First-principles data

ordered ZnSi0.5Ge0.5N2 in Pc / r2SCAN / mean distance from Si to its 4 nearest neighbours: 1.748 Å / mean distance from Ge to its 4 nearest neighbours: 1.857 Å